DFT results

Crystal  Symmetry  Case  Functional  Average Mössbauer isomer shift (IS) referenced to ruthenium metal [mm/s]
Ru2Ge3  Pbcn  99Ru Mössbauer spectrum  DFT-r2SCAN  -0.54
PtRu<sub>3</sub>V<sub>2</sub>  I4<sub>1</sub>/amd  99Ru Mössbauer spectrum  DFT-r2SCAN  0.00
Al<sub>6</sub>RhRu<sub>5</sub>  Cmmm  99Ru Mössbauer spectrum  DFT-r2SCAN  -0.40
PdRu<sub>4</sub>Sc<sub>5</sub>  P4/mmm  99Ru Mössbauer spectrum  DFT-r2SCAN  -0.12
B<sub>4</sub>IrRu<sub>4</sub>Y<sub>2</sub>  Fmmm  99Ru Mössbauer spectrum  DFT-r2SCAN  -0.13
MnRu6Si5  Cmmm  99Ru Mössbauer spectrum  DFT-r2SCAN  -0.42
NbRu<sub>5</sub>V<sub>6</sub>  Cmmm  99Ru Mössbauer spectrum  DFT-r2SCAN  0.09
Ru<sub>2</sub>Te<sub>2</sub>Y<sub>5</sub>  Cmcm  99Ru Mössbauer spectrum  r2SCAN+rVV10  0.17
CuRu<sub>4</sub>Sc<sub>5</sub>  P4/mmm  99Ru Mössbauer spectrum  DFT-r2SCAN  -0.11
MgO<sub>9</sub>Ru<sub>2</sub>Sr<sub>3</sub>  P2<sub>1</sub>/c  99Ru Mössbauer spectrum  DFT-r2SCAN  0.07
FeRu<sub>4</sub>Ti<sub>3</sub>  P4/mmm  99Ru Mössbauer spectrum  DFT-r2SCAN  -0.04
CrRu<sub>5</sub>V<sub>4</sub>  P4/mmm  99Ru Mössbauer spectrum  DFT-r2SCAN  0.05